At the r²SCAN level, Heusler TbAg2In (110) (TbAg2In-terminated, with TbAg2In beneath) shows a vacuum work function of 3.78 eV.